[optB88-vdW] ZrWS2Se2 (space group P3m1): density of states within about 0.4 eV of the Fermi level = 0.244 states/eV per atom
[DFT (PBE)] rhombohedral Li-Sn compound Li5Sn2 (space group #166): lattice constant a = 4.712 Å, lattice constant c = 19.76 Å, density = 3.568 g/cm³, mean distance to the nearest neighbour = 2.785 Å, shortest distance between two atoms = 2.769 Å [measured: a = 4.74, c = 19.83 Å (single crystal, X-ray diffraction), density 3.56 g/cm³]
[DFT (PBEsol)] monoclinic Th-Fe-Al compound ThFe4Al8 (space group #12), neutral aluminum vacancy (V_Al) (10-fold site), 26-atom supercell, elemental reference states (remark: doubtful: it relaxed to a cell whose proportions differ from the given one's by over 8%): formation energy = 2.73 eV
[DFT (PBE)] orthorhombic Pd-Ni compound PdNi (space group #59), (1 0 0) surface, 5.4 Å thin film: net magnetic moment = 0.57 μB per atom